First-principles data

[PET-OMAD-S (machine-learned potential)] Bi2Pb3S6 in P-1, neutral S-site vacancy (VS) (site 7 of 7), 44-atom cell, from the pure elements: defect formation energy = 1.82 eV
[hybrid DFT (HSE06)] Sn2Si5C6Ge in P1, neutral Ge self-interstitial (Ge(i)), 28-atom cell, from the pure elements (remark: doubtful: it includes the strain energy of another functional's geometry): defect formation energy = 5.81 eV
[r2SCAN+rVV10] MoWSeTe3 in Pmn21, two-dimensional (2D) nanosheet, 2 layers: mean NN distance = 2.629 Å, thickness excluding van der Waals radii = 10.69 Å, average interlayer spacing = 7.023 Å
[DFT-PBEsol] Zr3Al2O in P4132, S substituting for O, 1 in 4: energy of substitution = 2.34 eV
[DFT (r2SCAN)] wolframite-type gallium orthotantalate, Sr-for-Ta substitution (SrTa), 1 in 4: energy of substitution = 7.38 eV
[r2SCAN+rVV10] RbCl2 in I4/mmm: mean atomic volume = 33.2 Å³/atom
[DFT-PBEsol] CaCsSbCl6 in P312: K0 = 13 GPa
[DFT (r2SCAN)] In6Pd in P4/mmm, neutral In self-interstitial (In(i)), 28-atom cell: displacement d_max of the most displaced host atom = 0.266 Å
[HSE12s] Ni6InSn in P-6m2, neutral B interstitial, 24-atom cell: near-Fermi-level density of states (DOS, window half-width ≈ 0.4 eV) = 0.364 states/eV per atom
[DFT (LDA)] ZnAu2CuBa4 in Cm (remark: doubtful: it includes the strain energy of another functional's geometry): heat of formation = -0.38 eV per atom
[hybrid DFT (HSE06)] Co2PtPd in P4/nmm, (100) surface, 5.3 Å film: computed bandgap = 0.00 eV
[DFT-PBEsol] TiHf2Si2 in C2/m: near-Fermi-level density of states (DOS, window half-width ≈ 0.4 eV) = 0.655 states/eV per atom
[DFT (r2SCAN)] Al4NPAs2 in Pmm2, neutral Al self-interstitial (Al(i)), 32-atom cell: near-Fermi-level density of states (DOS, window half-width ≈ 0.4 eV) = 0.123 states/eV per atom
[hybrid DFT (HSE06)] KH3Cu2P2O8F2 in C2/m, neutral O vacancy (site 3 of 3), 36-atom cell: computed energy gap between occupied and unoccupied states = 2.877 eV, cell spin magnetic moment = 4 μ_B, largest atomic spin magnetic moment = 0.816 μ_B
[HSEsol] SnLaSe in P4/nmm, neutral Se on the Sn site (SeSn), 24-atom cell: near-Fermi-level density of states (DOS, window half-width ≈ 0.4 eV) = 0.365 states/eV per atom
[PET-OMat-S (machine-learned potential)] Sc4C3 in I-43d, Rh substituting for Sc, 1 in 16: energy of substitution = 2.21 eV